Calculated properties

- Sc2GeB2 (Cmmm, orthorhombic): r²SCAN formation energy per atom -0.70 eV/atom
- ZrNbI4 (Cm): PBE+D3 formation energy per atom -0.67 eV/atom
- PN2H (Cc, monoclinic): r²SCAN+rVV10 volume per atom 9.4 Å³ per atom
- TlSiP (P-3m1): optB86b-vdW volume per atom 23.4 Å³ per atom
- Rb2PtP2 (Cmcm, orthorhombic): HSE06 theoretical direct band gap 1.56 eV
- BaZn2F (P4/nmm, tetragonal): a learned potential, on a structure that the potential relaxed and DFT didn't mean atomic volume of the structure optimised with a machine-learned potential and not with DFT 22.16 Å³ per atom, energy of formation ΔE_f from a machine-learned interatomic potential at the geometry optimized with that potential rather than DFT -1.605 eV/atom, energy relative to competing phases from a machine-learning potential, on a geometry optimized with the potential but not with DFT 111 meV/atom
- As2Te2Se (R-3m, rhombohedral): r²SCAN+D4 density ρ 5.99 g cm⁻³, energy above the convex hull of competing phases 5 meV/atom
- LaB5O9 (P2_1/c, monoclinic): r²SCAN (remark: without LO-TO splitting) highest Γ-point phonon frequency 1453 1/cm
- ZrSnTe (P4/nmm): r²SCAN total solar absorptance of a smooth, flat surface 52 %, negative of the ratio of the real to the imaginary part of the permittivity at 300 nm 0.21, R at 300 nm 54 %, visible light transmission (VLT) at 10 nm film thickness 22 %, polarization-dependent reflectance difference (300 nm) 4 points
- Y3RhAu (R3, rhombohedral): r²SCAN volume per atom 24.6 Å³ per atom
- NbRuAs (F-43m, cubic), temperature: 300: Boltzmann equation in PBEsol directionally averaged lattice thermal conductivity κ_l at 300 K from the phonon BTE with PBEsol force constants 36.96 W m⁻¹ K⁻¹
- CuInGeSe4 (I-4, tetragonal): r²SCAN average effective mass of the heavier carrier 0.88 m₀
- LiMg2ReO6 (R3, rhombohedral), window: 700 1400: r²SCAN position of the strongest Raman peak between 700 and 1400 cm⁻¹ 852 1/cm, differential Raman cross-section per unit volume of the most intense peak between 700 and 1400 cm⁻¹ 982.8 10⁻⁹ per cm and steradian, total Raman dS/dΩ (non-LO modes, 700–1400 cm⁻¹) 982.8 10⁻⁹ per cm and steradian, integrated intensity of the strongest Raman peak between 700 and 1400 cm⁻¹ relative to the whole spectrum 48 %, ω_max(Γ) without LO-TO splitting 852 1/cm
- Cs2LiInCl6 (Fm-3m, cubic): r²SCAN+rVV10 density ρ 3.72 g cm⁻³, energy above the convex hull of competing phases -17 meV/atom, cohesive energy of the solid 3.40 eV/atom
- TlPb2InS4 (Cmmm): r²SCAN+rVV10 net spin moment 0.00 μB/atom
- LiCdVO4 (Cmcm, orthorhombic), temperature: 300: Boltzmann equation in r²SCAN r²SCAN-calculated mean κ_ph at 300 K 5.7 W m⁻¹ K⁻¹, smallest principal value of the lattice thermal conductivity tensor at 300 K from the Boltzmann transport equation with r²SCAN 4.56 W m⁻¹ K⁻¹, κ_ph anisotropy ratio (max/min, 300 K, r2SCAN-BTE) 1.38, mean relative spectral width of the phonon modes at 300 K from Boltzmann transport theory at the r²SCAN level 3.8 %, fraction of the phonon thermal conductivity carried by interband tunneling at 300 K (r2SCAN BTE) 6 %
- Heusler Pd2ZrAl (Fm-3m, cubic): r²SCAN net spin moment 0.00 μB/atom
- NbZnAl2 (I4/mmm, tetragonal): r²SCAN volume per atom 15.4 Å³ per atom
- Ba2InO3F (P4/nmm, tetragonal): G0W0 from r²SCAN (with r²SCAN's spin-orbit coupling added) minimum vertical band gap from one-shot GW with spin-orbit coupling 5.02 eV, smallest vertical gap minus band gap by single-shot GW including spin-orbit effects 0.70 eV
- W2Ru2Al11 (P-1, triclinic): PBE density ρ 6.22 g cm⁻³, energy above the convex hull of competing phases 30 meV/atom, cohesive energy of the solid 4.88 eV/atom, DOS at the Fermi level 0.26 per eV per atom
- BaCo6Ni6B6 (R-3m, rhombohedral): r²SCAN net spin moment 0.20 μB/atom
- Cs2SrP2O7 (C2/c, monoclinic): r²SCAN (remark: without LO-TO splitting) highest Γ-point phonon frequency 1120 1/cm
- αII-VO(PO4): r²SCAN+rVV10 theoretical direct band gap 2.41 eV
- Mg2VN3 (Cc, monoclinic): PBEsol density ρ 3.47 g cm⁻³
- MAX-phase Cr2AlC: r²SCAN maximum atomic magnetic moment μ_max 1.32 Bohr magnetons, J_s 0.00 T, magnitude of the spin polarisation P at the Fermi energy 0.0 %, E(lowest non-FM order) − E(FM) -74.6 meV per magnetic atom
- PbSnI4 (P21/m): rev-vdW-DF2 formation energy per atom -0.54 eV/atom
- As2Te2S (R-3m, rhombohedral), temperature: 600, doping: 20: scattering in proportion to the density of states in r²SCAN with spin-orbit coupling Seebeck coefficient at 600 K and an electron concentration of 10²⁰ cm⁻³ with a scattering rate proportional to the density of states -17 uV/K, thermoelectric power for 10²⁰ holes/cm³ at 600 K in the DOS scattering model 77 uV/K
- Li3In2 (R-3m, rhombohedral): r²SCAN net spin moment 0.00 μB/atom
- Mg2WMo2O8 (Cmc2_1, orthorhombic): HSE06 theoretical band gap 2.78 eV
- delta-AlO(OH) (Pmn2_1, orthorhombic): HSE06 optical dielectric constant 2.98, lowest optical phonon frequency ω_opt(Γ) 285 1/cm, highest phonon frequency at Γ with the non-analytical term correction 3056 1/cm
- WO2Br2 (Cc, monoclinic): derived from a calculation of effective masses (r²SCAN on HSE06+D3's structure, without spin-orbit coupling) average intralayer effective mass of electrons at the r²SCAN level 0.49 m₀
- CsRbBr6 (R-3m, rhombohedral): r²SCAN with independent particles and HSE06's gap, at long wavelengths zero-frequency birefringence at the independent-particle level 0.976, long-wavelength refractive index (IPA) 2.02